Calculated properties

[DFT (PBEsol)] A15 V₃Ir, +3.6% (111) biaxial strain: density of states within about 0.2 eV of the Fermi level = 0.723 states/eV per atom, energy relative to the unstrained cell = 41.58 meV/atom, mean in-plane stress, positive in tension = 13.29 GPa
[DFT-LDA] TiSn2Se6 in C2/m, on the lattice of HfSn2Se6: density of states within about 0.2 eV of the Fermi level = 0.296 states/eV per atom
[optB86b-vdW] NiSe in R-3m: density of states within about 0.2 eV of the Fermi level = 0.776 states/eV per atom, mean Fermi velocity = 4.036 10⁵ m/s
[DFT (PBEsol)] Hf₂WAl₃ in R3̄m: density of states within about 0.2 eV of the Fermi level = 0.654 states/eV per atom, shear modulus (Hill average) = 98.30 GPa, Young's modulus (Hill average) = 242.3 GPa, elastic constant C11 = 268.8 GPa, elastic constant C12 = 85.51 GPa, elastic constant C13 = 91.56 GPa
[HSE06 hybrid DFT] SrSnC in P4/nmm, on the lattice of SrSnN: density of states within about 0.2 eV of the Fermi level = 0.228 states/eV per atom
[HSE06 hybrid DFT] La₂CuSi in Pmm2, with the lattice vectors of La₂CuAl: density of states within about 0.2 eV of the Fermi level = 0.548 states/eV per atom, mean Fermi velocity = 3.018 10⁵ m/s
[AM05] TiTa₄Mo in C2/m: density of states within about 0.2 eV of the Fermi level = 1.330 states/eV per atom
[rev-vdW-DF2] Sc3Pd2Mg in P4/mmm, on the lattice of Sc3Pd2Zn (remark: doubtful: the average over energy may be far from the value at the Fermi level itself, and can even change the other way): density of states within about 0.2 eV of the Fermi level = 0.681 states/eV per atom
[HSEsol] NiPtPb2 in P-3m1: density of states within about 0.2 eV of the Fermi level = 0.344 states/eV per atom, mean Fermi velocity = 11.10 10⁵ m/s
[HISS] Ta₂NbC₂Si in I4mm: density of states within about 0.2 eV of the Fermi level = 0.135 states/eV per atom
[mBEEF] NaCl-type zinc(II) selenide, +2% (001) biaxial strain: density of states within about 0.2 eV of the Fermi level = 0.285 states/eV per atom, mean Fermi velocity = 3.859 10⁵ m/s, energy relative to the unstrained cell = 5.148 meV/atom, mean in-plane stress, positive in tension = 2.221 GPa
[HSE03] ZnTiGa₂ in P4/mmm, with the lattice vectors of MgTiGa₂: density of states within about 0.2 eV of the Fermi level = 0.268 states/eV per atom, mean Fermi velocity = 7.507 10⁵ m/s